crystal; system; theory; remark; Arrhenius activation energy of molecular desorption (250 °C) [eV]; log10 of the prefactor of molecular desorption in s⁻¹ (250 °C); log10 of the rate constant of molecular desorption in s⁻¹ (150 °C); log10 of the rate constant of molecular desorption in s⁻¹ (250 °C); log10 of the rate constant of molecular desorption in s⁻¹ (350 °C)
pristine Ru(0001); "RuO4 adsorbed on a full inhibitor layer of ethanethiol (bound by EtSH → C2H5S* + ½ H2; 6.3 per nm²), less one molecule per cell,, cell footprint 1.57 nm²"; transition-state theory on r2SCAN+rVV10; "not checked against measurements; the inhibitors move aside, over an unknown barrier; with estimated vibrations"; 3.30; 17.7; -21.6; -14.1; -9.0